Computed values

crystal; symmetry; system; theory; result
rhombohedral chromium(III) chloride; -; bands: r2scan; constrained RPA (on r²SCAN's bands without spin); "repulsion U in the frontier d bands by constrained RPA 3.8 eV; Hund's coupling J in the frontier d bands by constrained RPA 0.46 eV; ratio U/W of the frontier d bands by constrained RPA 5.70; ratio of the cost of moving an electron between two ions to its orbitals' spread by hopping 6.18"
thallium molybdenum chloride (TlMoCl4); C2/m, no. 12; -; constrained RPA (on PBEsol's bands without spin); "repulsion U in the frontier d bands by constrained RPA 2.7 eV; Hund's coupling J in the frontier d bands by constrained RPA 0.27 eV; ratio U/W of the frontier d bands by constrained RPA 1.86; ratio of the cost of moving an electron between two ions to its orbitals' spread by hopping 1.84"
Br2ITi; Cmcm, no. 63; bands: r2scan; constrained RPA (on r²SCAN's bands without spin); "repulsion U in the frontier d bands by constrained RPA 2.8 eV; Hund's coupling J in the frontier d bands by constrained RPA 0.36 eV; ratio U/W of the frontier d bands by constrained RPA 2.56; ratio of the cost of moving an electron between two ions to its orbitals' spread by hopping 1.96"
strontium copper titanium oxide (Sr2CuTiO5); P4/mmm, no. 123; -; constrained RPA (on PBEsol's bands without spin); "repulsion U in the frontier d bands by constrained RPA 2.8 eV; ratio U/W of the frontier d bands by constrained RPA 2.29; ratio of the cost of moving an electron between two ions to its orbitals' spread by hopping 2.61"
lithium nickel bromide (LiNiBr3); R3c, no. 161; bands: r2scan; constrained RPA (on r²SCAN's bands without spin); "repulsion U in the frontier d bands by constrained RPA 2.4 eV; Hund's coupling J in the frontier d bands by constrained RPA 0.39 eV; ratio U/W of the frontier d bands by constrained RPA 1.72; ratio of the cost of moving an electron between two ions to its orbitals' spread by hopping 1.83"
scandium molybdenum fluoride (ScMoF6); R-3, no. 148; bands: r2scan; constrained RPA (on r²SCAN's bands without spin); "repulsion U in the frontier d bands by constrained RPA 5.3 eV; Hund's coupling J in the frontier d bands by constrained RPA 0.39 eV; ratio U/W of the frontier d bands by constrained RPA 19.48; ratio of the cost of moving an electron between two ions to its orbitals' spread by hopping 25.37"
lithium hexafluoroferrate; P-31c, no. 163; bands: r2scan; constrained RPA (on r²SCAN's bands without spin); "repulsion U in the frontier d bands by constrained RPA 6.8 eV; Hund's coupling J in the frontier d bands by constrained RPA 0.55 eV; ratio U/W of the frontier d bands by constrained RPA 2.60; ratio of the cost of moving an electron between two ions to its orbitals' spread by hopping 38.43"
Li2MnCl4; Fd-3m; -; constrained RPA (on PBEsol's bands without spin); "repulsion U in the frontier d bands by constrained RPA 4.7 eV; Hund's coupling J in the frontier d bands by constrained RPA 0.47 eV; ratio U/W of the frontier d bands by constrained RPA 7.97; ratio of the cost of moving an electron between two ions to its orbitals' spread by hopping 17.23"
barium cobalt oxide (BaCoO2); P3_121, no. 152; -; constrained RPA (on PBEsol's bands without spin); "repulsion U in the frontier d bands by constrained RPA 4.3 eV; Hund's coupling J in the frontier d bands by constrained RPA 0.47 eV; ratio U/W of the frontier d bands by constrained RPA 2.19; ratio of the cost of moving an electron between two ions to its orbitals' spread by hopping 1.71"
Br4SV2; C2/c, no. 15; bands: r2scan; constrained RPA (on r²SCAN's bands without spin); "repulsion U in the frontier d bands by constrained RPA 2.8 eV; Hund's coupling J in the frontier d bands by constrained RPA 0.38 eV; ratio U/W of the frontier d bands by constrained RPA 2.45; ratio of the cost of moving an electron between two ions to its orbitals' spread by hopping 1.72"
GeNa2O5V; P4/nmm, no. 129; bands: r2scan; constrained RPA (on r²SCAN's bands without spin); "repulsion U in the frontier d bands by constrained RPA 4.8 eV; ratio U/W of the frontier d bands by constrained RPA 15.84; ratio of the cost of moving an electron between two ions to its orbitals' spread by hopping 19.27"
cesium iron oxide (CsFeO2); I-42d, no. 122; -; constrained RPA (on PBEsol's bands without spin); "repulsion U in the frontier d bands by constrained RPA 4.9 eV; Hund's coupling J in the frontier d bands by constrained RPA 0.45 eV; ratio U/W of the frontier d bands by constrained RPA 1.54; ratio of the cost of moving an electron between two ions to its orbitals' spread by hopping 2.43"
CuHgF4; I4/mcm; -; constrained RPA (on PBEsol's bands without spin); "repulsion U in the frontier d bands by constrained RPA 3.9 eV; ratio U/W of the frontier d bands by constrained RPA 8.75; ratio of the cost of moving an electron between two ions to its orbitals' spread by hopping 10.55"
VOF2·H2O; Pc, no. 7; bands: r2scan; constrained RPA (on r²SCAN's bands without spin); "repulsion U in the frontier d bands by constrained RPA 5.1 eV; ratio U/W of the frontier d bands by constrained RPA 6.46; ratio of the cost of moving an electron between two ions to its orbitals' spread by hopping 6.47"
calcium vanadium oxide (CaV2O5); Cmcm, no. 63; bands: r2scan; constrained RPA (on r²SCAN's bands without spin); "repulsion U in the frontier d bands by constrained RPA 3.3 eV; ratio U/W of the frontier d bands by constrained RPA 3.23; ratio of the cost of moving an electron between two ions to its orbitals' spread by hopping 3.39"
double perovskite strontium copper tungstate; -; -; constrained RPA (on PBEsol's bands without spin); "repulsion U in the frontier d bands by constrained RPA 3.0 eV; Hund's coupling J in the frontier d bands by constrained RPA 0.42 eV; ratio U/W of the frontier d bands by constrained RPA 1.98; ratio of the cost of moving an electron between two ions to its orbitals' spread by hopping 2.04"
alpha-O4Sr2V; I4/mmm, no. 139; -; constrained RPA (on PBEsol's bands without spin); "repulsion U in the frontier d bands by constrained RPA 3.3 eV; Hund's coupling J in the frontier d bands by constrained RPA 0.38 eV; ratio U/W of the frontier d bands by constrained RPA 1.44; ratio of the cost of moving an electron between two ions to its orbitals' spread by hopping 1.41"
copper selenate; P4/n, no. 85; -; constrained RPA (on PBEsol's bands without spin); "repulsion U in the frontier d bands by constrained RPA 3.3 eV; ratio U/W of the frontier d bands by constrained RPA 4.73; ratio of the cost of moving an electron between two ions to its orbitals' spread by hopping 5.76"
cesium copper fluoride (Cs2CuF4); I4/mmm, no. 139; bands: r2scan; constrained RPA (on r²SCAN's bands without spin); "repulsion U in the frontier d bands by constrained RPA 8.0 eV; Hund's coupling J in the frontier d bands by constrained RPA 0.60 eV; ratio U/W of the frontier d bands by constrained RPA 4.08; ratio of the cost of moving an electron between two ions to its orbitals' spread by hopping 4.17"
O3-type sodium chromite; -; -; constrained RPA (on PBEsol's bands without spin); "repulsion U in the frontier d bands by constrained RPA 3.8 eV; Hund's coupling J in the frontier d bands by constrained RPA 0.47 eV; ratio U/W of the frontier d bands by constrained RPA 2.70; ratio of the cost of moving an electron between two ions to its orbitals' spread by hopping 3.04"
potassium silver zinc fluoride (K2AgZnF6); I4/m, no. 87; bands: r2scan; constrained RPA (on r²SCAN's bands without spin); "repulsion U in the frontier d bands by constrained RPA 3.0 eV; ratio U/W of the frontier d bands by constrained RPA 5.39; ratio of the cost of moving an electron between two ions to its orbitals' spread by hopping 5.49"
rutile CrO2; P42/mnm; bands: r2scan; constrained RPA (on r²SCAN's bands without spin); "repulsion U in the frontier d bands by constrained RPA 3.4 eV; Hund's coupling J in the frontier d bands by constrained RPA 0.44 eV; ratio U/W of the frontier d bands by constrained RPA 0.57; ratio of the cost of moving an electron between two ions to its orbitals' spread by hopping 1.01"
strontium manganese oxide (Sr4MnO5); R-3m, no. 166; bands: pbesol; constrained RPA (on PBEsol's bands without spin); "repulsion U in the frontier d bands by constrained RPA 4.1 eV; Hund's coupling J in the frontier d bands by constrained RPA 0.50 eV; ratio U/W of the frontier d bands by constrained RPA 1.72; ratio of the cost of moving an electron between two ions to its orbitals' spread by hopping 3.65"
vanadyl molybdate; P4/n, no. 85; bands: r2scan; constrained RPA (on r²SCAN's bands without spin); "repulsion U in the frontier d bands by constrained RPA 2.5 eV; ratio U/W of the frontier d bands by constrained RPA 2.01; ratio of the cost of moving an electron between two ions to its orbitals' spread by hopping 2.12"